* LaZrN2 [R-3m], C-on-N substitution, site fraction 1/14: r2SCAN substitution energy 2.5 eV
* CaRuBi2O8 [P2/m], neutral Ca-on-Bi antisite defect, calculated in a cell of 24 atoms: PBEsol mean outward shift of the defect site's first shell of neighbours 0.062 Å, largest shift of a host atom 0.241 Å
* YAgAl4Ge2 (10-10) surface [R-3m], 3.6 Å thick film: HSE06 computed band gap 0.0 eV
* MgCuIn4 [I4/mcm], Ag-on-Mg substitution, site fraction 1/4: rev-vdW-DF2 (remark: doubtful: it includes the strain energy of another functional's geometry) substitution energy 0.1 eV